Sb4Si3O12 (I-43d, #220)
functional: r2SCAN+rVV10
bulk modulus K: 48 GPa

HfZrF8 (C2)
functional: r2SCAN meta-GGA
bulk modulus K: 145 GPa

KPtP (Pnma, #62)
functional: DFT (PBEsol)
bulk modulus K: 58 GPa

Tl3Ta3O10 (I41/amd)
functional: r2SCAN meta-GGA
bulk modulus K: 157 GPa